First-principles data

PBE run on perovskite LuCrO3 (remark: not the ground state; without LO-TO splitting) finished: highest-frequency Γ mode without LO–TO splitting = 624 cm^-1
revPBE run on ordered AgTa0.5Nb0.5O3 (space group Amm2, no. 38) finished: formation enthalpy = -1.83 eV atom⁻¹
GFN1-xTB (tight binding) run on WTiSSe3 (space group P3m1, no. 156), +1% biaxial strain in the (0001) plane finished: mean atomic volume = 18.5 Å^3/atom
PBEsol run on CaCu5-type LaCo5 (space group P6/mmm, no. 191), +1% biaxial strain in the (0001) plane finished: magnetic moment = 1.17 μB/atom [experimental value: unstrained LaCo5 (P6/mmm): saturation moment per atom = 1.22 μB]
MACE-MPA-0 (machine-learned potential) run on Pb2CGe (space group P3m1) finished: arithmetic mean of the Voigt and Reuss shear moduli = 17.89 GPa, polycrystalline Young's modulus (Hill) = 47.91 GPa, stiffness matrix element C11 = 70.54 GPa, stiffness matrix element C12 = 36.26 GPa, stiffness matrix element C13 = 38.42 GPa, stiffness matrix element C33 = 79.99 GPa
PBE run on AuGaPAs (space group Pmm2, no. 25) finished: average DOS within approximately ±0.2 eV of the Fermi level = 0.386 states/eV per atom, mean carrier speed at the Fermi energy = 6.425 10⁵ m/s
B3LYP run on ordered Mg0.5Zn0.5S0.75Se0.25 (space group P1, no. 1), P1 order with 50% unlike pairs (remark: doubtful: it includes the strain energy of another functional's geometry) finished: energy measured from that of the Cm ordering with an unlike-pair fraction of 58% = 11.73 meV/atom
PBEsol run on CsLaTi2S6 (space group P-6m2, no. 187), at 4.5 GPa finished: average DOS within approximately ±0.2 eV of the Fermi level = 0.288 states/eV per atom
PET-OMat-S (machine-learned potential) run on Cd6HgTe7 (space group R3m, no. 160) (remark: without LO-TO splitting) finished: highest-frequency Γ mode without LO–TO splitting = 146 cm^-1
SevenNet-l3i5 (machine-learned potential) run on ordered K0.5Rb0.5Fe2As2 (space group Cmmm, no. 65) finished: mean atomic volume = 20.5 Å^3/atom
PBE run on Mn2Co4GeSb (space group R-3m), -3% biaxial strain in the (0001) plane finished: magnetic moment = 1.28 μB/atom
rev-vdW-DF2 run on SrGeS2 (space group Pmc2_1, no. 26) finished: density ρ = 4.023 g/cm3, average nearest-neighbor distance = 2.528 angstrom, lattice parameter a = 4.086 angstrom, lattice constant b = 4.099 angstrom, unit-cell edge length c = 11.06 angstrom, mean Sr-site bond distance (CN = 8) = 3.089 angstrom
HSE06@PBE run on SnS (space group Cmce, no. 64) finished: calculated band-gap energy = 1.07 eV [experimental value: SnS (herzenbergite, Pnma): band gap = 1.1 eV (indirect)]
PBE run on Ca2AlNbO6 (space group P4/mmm, no. 123) finished: density ρ = 4.154 g/cm3, average nearest-neighbor distance = 2.054 angstrom, lattice parameter a = 3.904 angstrom, unit-cell edge length c = 7.766 angstrom, mean Ca-site bond distance (CN = 12) = 2.769 angstrom
revTPSS run on ordered Zr0.5Ti0.5Se2 (space group P2_1/m, no. 11) finished: calculated direct band gap = 0.395 eV
vdW-DF-C09 run on Sn2Ge2C (space group Cm, no. 8) finished: mean atomic volume = 22.4 Å^3/atom